Simulation summary

Compound  Case  Theory  Remark  Shortest C–H bond [Å]  Maximum bond distance r$_{max}$(C–H) [Å]  C-C bond distance [Å]  Height above the topmost non-hydrogen atom of the adsorbate-free surface [Å]
bare, unpassivated amorphous Al$_2$O$_3$  C atom (in C2H5; bonded to 3 H and C) of reacted ZnEt2 (split into C2H5Zn (on O) and C2H5 (on Al)), 0.90 nm⁻² coverage  r²SCAN+rVV10  one small patch, and a learned potential made the glass; other products may be lower  1.09  1.10  1.54  1.7